According to rev-vdW-DF2//r2SCAN+rVV10, H2 adsorbed on a full inhibitor layer of aniline (bound by aniline → C6H6N* + ½ H2; 2.7 per nm²) on bare tungsten(110) (A = 1.48 nm² per cell) (remark: r2SCAN+rVV10 missed its lab check on layers' densities and losses) has an energy change on adsorption of the intact molecule (negative if bound) of -0.07 eV.
At the transition-state theory on r2SCAN+rVV10 level, the reaction Hf(NMe2)4 → C8H23HfN4* + H* (by C-H scission; Hf(NMe2)4 = tetrakis(dimethylamido)hafnium) at a full inhibitor layer of octylphosphonic acid (bound by OctPO3H2 → PC8H18O3* + ½ H2; 5.7 per nm²) on bare Ru(0001) (1.57 nm² cell, gas at 10 Pa) (remark: not checked against measurements; a structure isn't fully relaxed; a surface atom is drawn up, over an unknown barrier; from a constrained structure, not a true saddle; the final products' energy is unknown; with estimated vibrations) shows a log₁₀ of the net reaction rate per surface site (s⁻¹) at 150 °C, side reactions ignored of -116.4, a log₁₀ of the net reaction rate per surface site (s⁻¹) at 250 °C, side reactions ignored of -95.4 and a log₁₀ of the net reaction rate per surface site (s⁻¹) at 350 °C, side reactions ignored of -81.2.
According to transition-state theory on ωB97M-V//r2SCAN+rVV10, HfCl4 adsorbed on a full inhibitor layer of hexafluoroacetylacetone (enol) (bound by Hhfac + OH* → C5HO2F6* + H2O; 2.5 per nm²), less one molecule per cell, on a-HfO<sub>2</sub> with an OH site density of 6.7 sites/nm² (A = 1.19 nm² per cell) (remark: not checked against measurements; one patch of a glass that a learned potential made; the reference layer relaxed to a lower form; with estimated vibrations) has an Arrhenius activation energy of molecular desorption at 250 °C of 1.77 eV, a common logarithm of k<sub>des</sub> in s⁻¹ for the molecularly adsorbed species leaving intact at 150 °C of -4.0, a common logarithm of k<sub>des</sub> in s⁻¹ for the molecularly adsorbed species leaving intact at 250 °C of 0.1 and a common logarithm of k<sub>des</sub> in s⁻¹ for the molecularly adsorbed species leaving intact at 350 °C of 2.8.
According to r2SCAN+rVV10, bis(ethylbenzene)molybdenum adsorbed on TiN(111), with a full layer of O in the places of the next N, and H on one O in three (1.62 nm² cell) has a dipole moment change per cell upon adsorption (positive end outward = positive) of 0.50 e Å, an adsorption-induced work function change of -0.56 eV, a zero-point energy (ZPE) contribution to the adsorption energy of 0.05 eV and an entropy change upon adsorption within the harmonic approximation, T = 250 °C, p = 1 bar of -202 J/(mol K).
According to transition-state theory on rev-vdW-DF2//r2SCAN+rVV10, the reaction O-[C3H9Si]* + NiCp2 → O-Ni(C5H5)* + [C3H9Si]C5H5 (NiCp2 = bis(cyclopentadienyl)nickel) at a full inhibitor layer of (dimethylamino)trimethylsilane (bound by SiMe3(NMe2) + H* → SiC3H9* + C2H7N; 2.8 per nm²), less one molecule per cell, on a-SiO<sub>2</sub> with an OH site density of 4.1 sites/nm² (supercell area 1.45 nm², p<sub>gas</sub> = 10 Pa) (remark: not checked against measurements; a higher saddle may lie on the way; an unconfirmed saddle; one patch of a glass that a learned potential made; the slab has a lower form; with estimated vibrations) has a lg(k/s⁻¹) for the reaction starting from the adsorbed state, 250 °C of -21.1.
At the r2SCAN+rVV10 level, the reaction Hf(NMe2)4 → Hf(NMe2)3* + NMe2* (Hf(NMe2)4 = tetrakis(dimethylamido)hafnium) at a full inhibitor layer of aniline (bound by aniline → C6H6N* + ½ H2; 3.7 per nm²) on bare Cu(110) (1.08 nm² cell) (remark: an unconfirmed saddle) shows a transition-state Hf–N distance (reacting atoms) of 3.02 angstrom and a transition-state N–Cu distance (reacting atoms) of 2.12 angstrom.